Simulation summary

When the Al2TeSe2 (110) surface (space group I41md, tetragonal) is calculated with r²SCAN+rVV10, the surface formation energy is 0.6 J/m2.
We ran DFT (r2SCAN) on Zr3Si (space group P42/n) and found that its compression modulus is 117 GPa.